Calculated properties

dissociative (e,2e) ionization of gas-phase InCl3(NH3) to NH3⁺ and neutral InCl3 by PBE0-D3(BJ)//ωB97X-D3(BJ) (remark: not checked against measurements) => thermodynamic energy threshold E_thr at 0 K 11.24 eV